Simulation summary

* aqueous conversion of [La(NH3)(H2O)7]³⁺ (square antiprismatic, singlet) to [La(NH3)(H2O)9]³⁺ (bicapped square antiprismatic, singlet), any H2O consumed or released counted as liquid water: LC-ωPBE-D3(BJ)/SMD//B3LYP-D4 with no outer waters (remark: not checked against measurements) standard Gibbs energy change at 25 °C 32.7 kJ/mol
* aqueous conversion of [VO(OH)2(H2O)2] (trigonal bipyramidal, doublet) to [V(OH)4] (tetrahedral, doublet), any H2O consumed or released counted as liquid water: r²SCAN-D4/SMD//B3LYP-D4 with no outer waters (remark: not checked against measurements) standard Gibbs energy change at 25 °C 12.7 kJ/mol
* aqueous conversion of [Ni(NH2O)(H2O)5]⁺ (octahedral, triplet, ligand bound by 1 amine N) to [Ni(NH2O)(H2O)4]⁺ (octahedral, triplet, ligand bound by 1 O on N and 1 amine N), balanced by liquid water; ligand, in any protonation state: hydroxylamine: LC-ωPBE-D3(BJ)/SMD//B3LYP-D4 with no outer waters (remark: not checked against measurements) standard Gibbs energy change at 25 °C -2.9 kJ/mol
* aqueous conversion of [Zn(OH)(H2O)5]⁺ (octahedral, singlet) to [Zn(OH)(H2O)3]⁺ (tetrahedral, singlet), any H2O consumed or released counted as liquid water: PBE0-D3(BJ)/SMD//B3LYP-D4 with no outer waters (remark: not checked against measurements) standard Gibbs energy change at 25 °C -5.0 kJ/mol
* aqueous conversion of [Cu(CN)(H2O)4]⁺ (square pyramidal, doublet, ligand bound by 1 C) to [Cu(CN)(H2O)3]⁺ (square planar, doublet, ligand bound by 1 C), balanced by liquid water; ligand, in any protonation state: cyanide: ωB97M-V/SMD//B3LYP-D4 with no outer waters (remark: not checked against measurements) standard Gibbs energy change at 25 °C 16.1 kJ/mol
* aqueous conversion of [Ni(HO2)2(H2O)4] (octahedral, triplet, ligand bound by 2 O, protonated at O ×2) to [Ni(HO2)(H2O2)(OH)(H2O)3] (octahedral, triplet, ligand bound by 2 OH, protonated at O and coordinated O ×2), balanced by liquid water; ligand, in any protonation state: peroxide: r²SCAN-D4/SMD//B3LYP-D4 with no outer waters (remark: not checked against measurements) standard Gibbs energy change at 25 °C 0.6 kJ/mol
* aqueous conversion of [Cu(C7H5O2)(H2O)5]⁺ (octahedral, doublet, ligand bound by 1 carboxyl O) to [Cu(C7H5O2)(H2O)3]⁺ (square pyramidal, doublet, ligand bound by 2 carboxyl O), balanced by liquid water; ligand, in any protonation state: benzoate: LC-ωPBE-D3(BJ)/SMD//B3LYP-D4 with no outer waters (remark: not checked against measurements) standard Gibbs energy change at 25 °C -2.9 kJ/mol
* the aqueous conversion of [Hf(H2PO2)(OH)3(H2O)2] (distorted octahedral, singlet, ligand bound by 1 O) to [Hf(H2PO2)(OH)3(H2O)] (trigonal bipyramidal, singlet, ligand bound by 1 O), balanced by liquid water; ligand, in any protonation state: hypophosphite: ωB97M-V/SMD//B3LYP-D4 with no outer waters (remark: not checked against measurements) standard Gibbs energy change at 25 °C 21.2 kJ/mol
* aqueous conversion of [Co(C3H5NO2S)(H2O)3] (octahedral, quartet, ligand bound by 1 amine N, 1 carboxyl O and 1 thiol S) to [Co(C3H5NO2S)(H2O)2] (trigonal bipyramidal, quartet, ligand bound by 1 amine N, 1 carboxyl O and 1 thiol S), balanced by liquid water; ligand, in any protonation state: L-cysteinate: r²SCAN-D4/SMD//B3LYP-D4 with no outer waters (remark: not checked against measurements) standard Gibbs energy change at 25 °C 0.9 kJ/mol
* aqueous conversion of [ZrF(OH)4(H2O)]⁻ (distorted octahedral, singlet) to [ZrF(OH)4]⁻ (trigonal bipyramidal, singlet), any H2O consumed or released counted as liquid water: LC-ωPBE-D3(BJ)/SMD//B3LYP-D4 with no outer waters (remark: not checked against measurements) standard Gibbs energy change at 25 °C 4.1 kJ/mol
* the aqueous conversion of [Mg(C6H5O7)(H2O)3]⁻ (octahedral, singlet, ligand bound by 1 alcohol OH and 2 carboxyl O, protonated at coordinated alcohol O) to [Mg(C6H5O7)(H2O)2]⁻ (square pyramidal, singlet, ligand bound by 1 alcohol OH and 2 carboxyl O, protonated at coordinated alcohol O), balanced by liquid water; ligand, in any protonation state: citrate: ωB97M-V/SMD//B3LYP-D4 with no outer waters (remark: not checked against measurements) standard Gibbs energy change at 25 °C 17.5 kJ/mol
* the aqueous conversion of [Ag(NH2OH)(H2O)3]⁺ (roughly seesaw, singlet, ligand bound by 1 amine N, protonated at O on N) to [Ag(NH2OH)(H2O)2]⁺ (T-shaped, singlet, ligand bound by 1 amine N, protonated at O on N), balanced by liquid water; ligand, in any protonation state: hydroxylamine: ωB97M-V/SMD//B3LYP-D4 with no outer waters (remark: not checked against measurements) standard Gibbs energy change at 25 °C -0.6 kJ/mol